Calculated properties

Crystal, Space group, Theory, Remark, Total magnetic moment per atom [μB per atom], experiment
NaMg2PCl2, R-3m, r²SCAN+rVV10, -, 0.0, -
K2VO3, Cmcm, r²SCAN+U+rVV10, the magnetic order is undecided, 0.2, -
ScAlSi, Pnma, DFT-r2SCAN, -, 0.0, -
Cs2CrVF6, C2/m, r²SCAN+U, the magnetic order is undecided, 0.1, -
BaOs2B2, I4/mmm, DFT-PBE, -, 0.0, -
Mn3GeO5, C222, r²SCAN+U, -, 0.0, -
KB3H8, Cmcm, DFT-r2SCAN, -, 0.0, -
CsBiO2, C2/c, DFT-HSE06, -, 0.0, -
BaCu2As4, I4/mmm, DFT-r2SCAN, -, 0.0, -
CaBi2F8, I4/mmm, DFT-r2SCAN, -, 0.0, -
AgTeO3, P21/m, DFT-r2SCAN, -, 0.0, -
Cs2KYI6, Fm-3m, DFT-r2SCAN, -, 0.0, -
Na6MnTe4, P63mc, DFT-r2SCAN, -, 0.0, -
CsS3, P-1, r²SCAN+rVV10, -, 0.0, -
RbTaCl6, C2/c, rev-vdW-DF2, -, 0.0, -
Sr6InSbO2, Fm-3m, DFT-PBE, -, 0.0, -
V2NiB2, P4/mbm, DFT-r2SCAN, -, 0.0, -
Li5AlGe2, Pmmn, DFT-PBE, -, 0.0, -
GdZn, Pm-3m, DFT-PBE, -, 3.7, saturation moment per atom 3.75 μB (printed per Gd atom)
YbAu2Si2, I4/mmm, DFT-r2SCAN, -, 0.0, -
Hg2ZnSe2Cl2, I212121, DFT-PBE, -, 0.0, -
TlRuO3, R-3c, DFT-r2SCAN, -, 0.0, -
WICl2, Cmcm, r²SCAN+U+rVV10, -, 0.8, -
Pb6Ge4Te5S5, R3m, DFT-PBE, -, 0.0, -
Na4NiPdP4, C2/m, DFT-r2SCAN, -, 0.0, -
HfPdGe, P-62m, DFT-r2SCAN, -, 0.0, -
LaI2, P21/m, r²SCAN+rVV10, -, 0.0, -
KNa2AsS4, I-42m, HSEsol, -, 0.0, -
half-Heusler HfRhAs, -, DFT-PBE, -, 0.0, -
LaScBr3Cl3, R3, DFT-PBE, -, 0.0, -
Rb2KScAs2O6, P-3m1, DFT-r2SCAN, -, 0.0, -
K2MnCl5, P4/mmm, r²SCAN+U, -, 0.0, -